Simulation summary

- chalcopyrite ZnGeAs2 (I-42d): DFT (PBE) density 5.092 g/cm³, mean distance to the nearest neighbour 2.479 Å, lattice constant a 5.749 Å, lattice constant c 11.36 Å, mean distance from As to its 4 nearest neighbours 2.479 Å [lab value: density = 5.32 g/cm³ (chalcopyrite), a = 5.672, c = 11.153 Å (chalcopyrite, 298 K)]
- HfSSe (P21/m), sheet, 2 layers: HSE06@PBE electron affinity 4.68 eV
- HfSe₂, V_{Hf}⁰ center in a sheet, supercell of 36 atoms: DFT (PBEsol) work function 5.98 eV
- Hg2AsI (R3m): PBE+D3(BJ) (remark: doubtful: it includes the strain energy of another functional's geometry) energy of formation -0.12 eV per atom
- Pb₄SnSe₄Te (R3m), (112̄0)-oriented surface, 4.3 Å thick layer: DFT (PBEsol) surface energy 0.27 J/m²
- B2 MgSc, (110)-oriented surface, 5.0 Å thick layer: DFT (PBEsol) mean distance to the nearest neighbour 3.015 Å, distance between the film's outermost nuclei 3.221 Å, shortest distance between two atoms 3.013 Å
- LuGaAl₆O₁₂ (R3): MACE-MPA-0 (machine-learned potential) energy of formation -3.05 eV per atom
- HfZr₂MoB₈ (Pmmm): optB88-vdW density of states within about 0.4 eV of the Fermi level 0.246 states/eV per atom